{"formula": "orthorhombic As1 Ga7 P3 Sb3", "sg": "Imm2", "xc": "r2SCAN", "remark": "doubtful: it includes the strain energy of another functional's geometry", "heat of formation [eV per atom]": 0.1}